1. Pt₂Cu (I4/mmm, tetragonal), (001) slab, 16.7 Å film: LDA+SOC theoretical VBM–CBM gap 0.0 eV